Calculated properties

Within r2SCAN, the (010) facet of Sc2Se3 (scandium sesquiselenide) in Fddd (slab thickness = 8.0 Å) is found to have a surface energy of 0.49 J/m2.
CuSbS in Pnma was studied in HSE06, where its theoretical smallest direct gap equals 0.695 eV.
A sheet of PbMn2I6 in C2/m (1-layer slab) was studied in r2SCAN+D3(BJ), where its electron affinity equals 3.69 eV.
Within HSE03, the InGa3N2As2(010) surface in Cm (slab thickness = 9.0 Å) is found to have a theoretical smallest direct gap of 0.432 eV.